First-principles data

formula	theory	result
SiN(C(CH₃)(NCH(CH₃)₂))(CH(CH₃)₂) adsorbed on the (110) surface of CoSi₂ terminated by both Co and Si	rev-vdW-DF2	minimum adsorbate–surface N–Co distance 2.03 Å; minimum adsorbate–surface Si–Co distance 2.41 Å; minimum Si(ads)-Si(surf) bond distance 2.60 Å; longest C-C bond length in the adsorbate 1.53 Å; longest carbon-nitrogen bond length in the adsorbate 1.50 Å; intra-adsorbate N–Si bond length 1.79 Å
SiHN(C(CH₃)(NCH(CH₃)₂))(CH(CH₃)₂) adsorbed on the (100) surface of CoSi terminated by both Co and Si	rev-vdW-DF2	minimum adsorbate–surface N–Co distance 1.97 Å; minimum adsorbate–surface N–Si distance 2.02 Å; minimum adsorbate–surface Si–Co distance 2.15 Å; minimum Si(ads)-Si(surf) bond distance 2.49 Å; longest C-C bond length in the adsorbate 1.53 Å; longest carbon-nitrogen bond length in the adsorbate 1.52 Å